Computed values

At the DFT-r2SCAN level, HfV2 (space group #139) shows an ε1 at 633 nm of 7.4 and an imaginary part of the relative permittivity at 633 nm of 20.
According to r2SCAN+rVV10, Ba2CuO2I (space group #11) has an average net Bader charge per Ba atom of 1.51 e, an average net Bader charge per Cu atom of 0.44 e, an average net Bader charge per O atom of -1.33 e and an average net Bader charge per I atom of -0.79 e.
At the DFT-r2SCAN level, Hf2Mn3Si (space group #194) shows an avg. spin mag. moment per Mn (own + induced) of 1.82 μ_B.
At the DFT-r2SCAN level, monoclinic K3Fe(CN)6 shows a K 3p PDOS per atom integrated over occupied states of 6.0, a mean energy of the filled potassium 3p states measured from the valence band edge of -11.84 eV, a Fe 3d PDOS per atom integrated over occupied states of 6.6, a mean energy of the filled iron 3d states measured from the valence band edge of -2.18 eV, a C 2p PDOS per atom integrated over occupied states of 2.5 and a mean energy of the filled carbon 2p states measured from the valence band edge of -3.41 eV.